DFT results

BrCl3Sb (#1), I_Br defect (site 1 of 2), 1 out of 6
functional: HSE06+D3(BJ)
calculated energy gap between occupied and unoccupied states: 1.974 eV